formula	symmetry	method	remark	result
CuPt-ordered In2PAs	R3m	PBEsol	-	V/N 26.8 A^3/atom
Hf2N2O	Cmc2_1	MACE-MPA-0 (machine-learned potential)	doubtful: it relaxed to a cell whose proportions differ from the given one's by over 8%	V/N 17.5 A^3/atom
W-Ta compound W5Ta	Cmmm	LAK	-	density of states within about 0.2 eV of the Fermi energy 0.358 states/eV per atom
spinel Cr2ZnS4	Fd-3m	HSE06	-	calculated band-gap energy 1.67 eV